DFT results

Formula & Space group & Case & Functional & Remark & EA [eV] & observed \\
\hline
HfTiO4(010) slab & P21/m & 5.5 Å slab & WC & - & 3.7 & - \\
Al2GaAs3 & P3m1 & (11-20) surface, 6.0 Å film & DFT-PBEsol & - & 5.1 & - \\
Li4OI2 & - & freestanding sheet & DFT (LDA) & - & 1.8 & - \\
2H-SnS2 & P-3m1 & sheet, 4 layers & PBE+D3(BJ) & - & 5.2 & SnS2 (P-3m1): electron affinity = 4.16 eV (single crystal, 300 K, slight surface contamination, possible band bending, XPS and IPES) \\
SnGeSb2Te5 & Cm & (010) surface, 12.2 Å film & DFT (r2SCAN) & - & 4.0 & - \\
C(111) slab & Fd-3m & d_slab = 12.3 Å, hydrogen termination & rev-vdW-DF2 & - & 1.4 & - \\
MoSSe & Cm & sheet, 1 layer & r²SCAN+D3(BJ) & - & 4.1 & - \\
GaSe & - & freestanding sheet & DFT (r2SCAN) & - & 3.6 & - \\
Sn2Si3C4Ge & P3m1 & (11-20) surface, 3.4 Å film & DFT (r2SCAN) & - & 3.8 & - \\
rosiaite-type CaSb2O6(11-20) slab & - & 8.0 Å slab & PBE+D3(BJ) & - & 5.1 & - \\
wurtzite HgTe(10-10) slab & P63mc & 4.0 Å slab & DFT-PBE & - & 4.2 & HgTe (F-43m): electron affinity = 5.5 eV \\
PbAs2O6(11-20) slab & P-31m & 7.5 Å slab & hybrid DFT (HSE06) & - & 4.0 & - \\
wolframite InTaO4(001) slab & P2/c & 10.3 Å slab & HSE06@PBE & - & 3.5 & - \\
zinc-blende GaP(110) slab & F-43m & 15.6 Å slab & DFT (LDA) & - & 4.4 & electron affinity = 3.45 eV (single crystal, (110) face, cleaved surface, approximate preliminary value, photoemission) \\
NaBiO2(001) slab & C2/c & 7.2 Å slab & HSE06@PBE & - & 2.9 & - \\
BaCaGa4P4 & P-3m1 & (11-20) surface, 7.9 Å film & DFT (r2SCAN) & - & 3.1 & - \\
AgInSe2(100) slab & P4/nmm & 7.9 Å slab & PBEsol+D3(BJ) & - & 4.5 & - \\
Ga2AlAsSb2 & Imm2 & (010) surface, 4.3 Å film & DFT-PBE & - & 3.8 & - \\
HgGeNAs(11-20) slab & P3m1 & 7.7 Å slab & DFT-PBE & - & 4.2 & - \\
ScSbSeTe2 & - & freestanding sheet & hybrid DFT (HSE06) & doubtful & 3.3 & - \\
MgCdZn3S5(11-20) slab & R3m & 7.7 Å slab & DFT (r2SCAN) & - & 3.3 & - \\
SrZnPF(100) slab & P4/nmm & 6.1 Å slab & PBE0@PBE & - & 2.5 & - \\
AlAs & - & thin film exposing the (10-10) face, approximately 14 Å thick, with P on the outermost As sites & r²SCAN+rVV10 & - & 3.8 & - \\
4H-ZnSe(10-10) slab & - & 6.9 Å slab & DFT (r2SCAN) & - & 3.8 & ZnSe (cubic, F-43m): electron affinity = 4.09 eV \\
HAlO2 & - & freestanding sheet & r²SCAN+D4 & - & 1.0 & - \\
stishovite (SiO2) & P42/mnm & (001) surface, 6.7 Å film & r²SCAN+rVV10 & - & 4.0 & SiO2 (phase not stated): electron affinity = 0.9 eV \\
CdP2SnS6 & R-3 & freestanding sheet, 2 layers thick & DFT (r2SCAN) & - & 3.9 & - \\
TlInS2-III(11-20) slab & - & 9.6 Å slab & DFT-PBEsol & - & 4.0 & - \\
Ge3N4 & - & (0001) film, about 8 Å thick & PBE+D3 & - & 5.1 & - \\
GeSi5(100) slab & I-4m2 & d_slab = 3.9 Å, hydrogen termination & HSE06@PBE & - & 2.6 & - \\
NiAs-type MgTe & P63/mmc & (10-10) surface, 10.9 Å film & DFT (r2SCAN) & - & 4.1 & - \\
alpha-GaGeTe & - & freestanding sheet, 1-layer-thick film & DFT (LDA) & - & 4.1 & - \\